Calculated properties

interstitial Mo in amorphous SiOCN containing 11% H, charge state q = +1, electron chemical potential at midgap, average over the cells' most stable sites
functional: r²SCAN+rVV10 on r²SCAN geometries
remark: not checked against measurements; the glass is a bond-switching model
solution energy (against bulk Mo): 3.85 eV
solution energy (against a free Mo atom): -2.14 eV

dissociation of CH₃CHC* into CH₂CHC* and H* on N-terminated ε-TaN(101̄1)
functional: RPBE//rev-vdW-DF2
activation barrier from the adsorbed reactant: 0.90 eV

amorphous form of InGaZnO₄, O atom (bonded to 2 In and 2 Zn; 3.96 Å from the defect) at an O vacancy (charge 0; the missing O was bonded to 1 In and 3 Zn; nearest metals In at 1.5 Å, Zn at 2.0 Å, Zn at 2.1 Å, Zn at 2.2 Å and Ga at 3.9 Å)
functional: r2SCAN
remark: not checked against measurements; a learned potential made the glass; with the core hole its sign may differ
initial-state O 1s binding-energy shift (relative to its element's mean in the defect-free film): -0.56 eV
initial-state O 1s binding-energy shift (relative to the same atom without the defect): -0.01 eV

wurtzite cadmium selenide in #186, titanium at an interstitial site
functional: r²SCAN+rVV10 with HSE06 band edges
remark: a lower state may be missing; an unsure finite-size correction; such peaks were too low in GaN
emission peak if radiative (electron capture at charge +3): 0.85 eV